Simulation summary

SevenNet-l3i5 (machine-learned potential) predicts that ordered Mg₀.₂₅Hg₀.₅Zn₀.₂₅S [R3m, No. 160] has a lowest optical phonon frequency at Γ (imaginary shown as negative) of 24.05 cm^-1.

MACE-MPA-0 (machine-learned potential) gives Zn5S4Te [I-4] a lowest optical phonon frequency at Γ (imaginary shown as negative) of 79.26 cm^-1.

SevenNet-l3i5+D3(BJ) (machine-learned potential) predicts that LuO₆ScY₂ [P2₁/c, No. 14] has a lowest optical phonon frequency at Γ (imaginary shown as negative) of 45.98 cm^-1.

GGA-PBEsol predicts that B₅N₄P [I-4, No. 82] has a lowest optical phonon frequency at Γ (imaginary shown as negative) of 496.1 cm^-1.

GGA-PBEsol predicts that AlC₄Nb₂Ti [C2/m, No. 12] has a lowest optical phonon frequency at Γ (imaginary shown as negative) of 177.2 cm^-1.

PET-OMat-S (machine-learned potential) predicts that AgBaCuSb₂ [P4/nmm, No. 129] has a lowest optical phonon frequency at Γ (imaginary shown as negative) of 24.05 cm^-1.

PET-MAD-S 1.6 (machine-learned potential) predicts that SrGa2Al [Pnma] has a lowest optical phonon frequency at Γ (imaginary shown as negative) of 54.74 cm^-1.

GGA-PBEsol gives Al₅CuIrNi₃ [P4mm, No. 99] a lowest optical phonon frequency at Γ (imaginary shown as negative) of 78.05 cm^-1.

PET-OMat-S (machine-learned potential) gives RuIr4Co3 [P4/mmm] a lowest optical phonon frequency at Γ (imaginary shown as negative) of 67.48 cm^-1.

GGA-PBEsol predicts that Ag₂IrY₃ [P-3m1, No. 164] has a lowest optical phonon frequency at Γ (imaginary shown as negative) of 64.21 cm^-1.

PET-MAD-S 1.6 (machine-learned potential) gives Ga₆RhSr₂ [P-3m1, No. 164] a lowest optical phonon frequency at Γ (imaginary shown as negative) of 46.79 cm^-1.

GGA-PBEsol predicts that ordered SrAuP₀.₅As₀.₅ [P-6m2, No. 187] has a lowest optical phonon frequency at Γ (imaginary shown as negative) of 55.98 cm^-1.

SevenNet-l3i5 (machine-learned potential) gives Ga₂O₇Si₂ [P2₁/c, No. 14] a lowest optical phonon frequency at Γ (imaginary shown as negative) of 95.90 cm^-1.

PET-OMAD-S+D3(BJ) (machine-learned potential) gives Ba₃Cl₂Si [Immm, No. 71] a lowest optical phonon frequency at Γ (imaginary shown as negative) of 60.62 cm^-1.

PET-OMat-S (machine-learned potential) predicts that BaPdBiSb [Cmcm] has a lowest optical phonon frequency at Γ (imaginary shown as negative) of 20.25 cm^-1.

MACE-MPA-0 (machine-learned potential) gives B₃FeMn [Cmcm, No. 63] a lowest optical phonon frequency at Γ (imaginary shown as negative) of 133.1 cm^-1.

PET-OMat-S (machine-learned potential) predicts that Au₃Rh₂Zn₄ [P-3m1, No. 164] has a lowest optical phonon frequency at Γ (imaginary shown as negative) of 51.68 cm^-1.

GGA-PBEsol gives CoPt3Cu3 [R3m] a lowest optical phonon frequency at Γ (imaginary shown as negative) of 34.71 cm^-1.

GGA-PBEsol predicts that Mo₄Ta₄W₃ [C2/m, No. 12] has a lowest optical phonon frequency at Γ (imaginary shown as negative) of 62.51 cm^-1.

GGA-PBEsol predicts that Au3Ag2In [P2/m] has a lowest optical phonon frequency at Γ (imaginary shown as negative) of 50.65 cm^-1.

MACE-MPA-0 (machine-learned potential) gives Pd2NiAu [P4/mmm] a lowest optical phonon frequency at Γ (imaginary shown as negative) of 84.27 cm^-1.

GGA-PBEsol gives CoNb₂Si₂ [C2/m, No. 12] a lowest optical phonon frequency at Γ (imaginary shown as negative) of 133.3 cm^-1.

GGA-PBEsol gives Pd6Ge2S [P-62m] a lowest optical phonon frequency at Γ (imaginary shown as negative) of 67.25 cm^-1.

GGA-PBEsol gives CS₃Y₄ [I4/mmm, No. 139] a lowest optical phonon frequency at Γ (imaginary shown as negative) of 97.71 cm^-1.

SevenNet-0 (machine-learned potential) gives RhTa [P4/nmm, No. 129] a lowest optical phonon frequency at Γ (imaginary shown as negative) of 92.71 cm^-1.

SevenNet-0 (machine-learned potential) predicts that CaCo₄LaP₄ [P4/mmm, No. 123] has a lowest optical phonon frequency at Γ (imaginary shown as negative) of 60.88 cm^-1.

GGA-PBEsol gives CsAlTe2 [C2/c] a lowest optical phonon frequency at Γ (imaginary shown as negative) of 23.43 cm^-1.

GGA-PBEsol predicts that Ca3In3Sn2 [Cmcm] has a lowest optical phonon frequency at Γ (imaginary shown as negative) of 29.03 cm^-1.

GGA-PBEsol gives CoPt2Ni [I4/mmm] a lowest optical phonon frequency at Γ (imaginary shown as negative) of 105.5 cm^-1.

SevenNet-l3i5 (machine-learned potential) predicts that CuLa₃ [P4/mmm, No. 123] (remark: doubtful: it relaxed to a cell whose proportions differ from the given one's by over 8%) has a lowest optical phonon frequency at Γ (imaginary shown as negative) of 35.05 cm^-1.

GGA-PBEsol gives C₂Hf₃NbSi₂ [P3m1, No. 156] a lowest optical phonon frequency at Γ (imaginary shown as negative) of 72.40 cm^-1.

GGA-PBEsol predicts that AlCoY₂ [P4/mmm, No. 123] has a lowest optical phonon frequency at Γ (imaginary shown as negative) of 108.0 cm^-1.